Simulation summary

| Crystal | Space group | Method | Volume [Å³ per atom] |
|---|---|---|---|
| BiSeTeTl | R3m, no. 160 | SevenNet-l3i5 (machine-learned potential) | 33.6 |